formula & symmetry & case & method & remark & enthalpy with the R3m phase taken as zero [meV atom⁻¹] \\
\hline
tungsten disulfide (WS$_2$) & Pa$\bar{3}$, #205 & at 3 GPa & GGA-PBEsol & doubtful: it includes the strain energy of another functional's geometry & 660.3 \\
Li$_2$MnV$_3$O$_8$ & R$\bar{3}$m, #166 & at 2 GPa & LAK & doubtful: it includes the strain energy of another functional's geometry & -0.72 \\
strontium hafnate (SrHfO$_3$) & Amm2, #38 & at 10 GPa & PET-OMAD-S (machine-learned potential) & - & -0.34 \\
zinc silicon nitride (ZnSiN$_2$) & P3m1, #156 & at 5 GPa & GGA-PBEsol & - & 13.78 \\
zinc sulfide (ZnS) & P6$_3$mc, #186 & at 12 GPa, started as wurtzite & PBE+D3(BJ) & doubtful: it includes the strain energy of another functional's geometry & 3.03 \\